[DFT (LDA)] AlY3O (space group Pm-3m, cubic): ΔE_f = -1.6 eV per atom